First-principles data

Ag-Pd compound Ag$_5$Pd [P$\bar{6}$2m], lattice fixed to that of Ag$_5$In
functional: HSE
density of states within about 0.2 eV of the Fermi level: 0.269 states/eV per atom

Pb$_4$CdSSe$_4$ [I$\bar{4}$m2]
functional: HISS
calculated smallest direct gap: 1.242 eV

2H-SiC [P63mc]
functional: HSE06+BSE
refractive index at 589 nm with excitons: 2.710
experimental value: refractive index = 2.6686 (2H, at 500 nm)

MoPdNi$_2$Ge$_2$ (molybdenum palladium nickel germanide) [P4mm], under uniaxial strain of -1.5% in the [001] direction, other dimensions fixed
functional: SevenNet-l3i5 (machine-learned potential)
energy relative to the unstrained cell: 2.607 meV/atom
uniaxial stress, positive in tension: -4.127 GPa